{"compound": "Mo2SnO6", "space_group": "Cmmm", "method": "r2SCAN+U+rVV10", "remark": "the magnetic order is undecided", "net magnetic moment [μB per atom]": 0.00}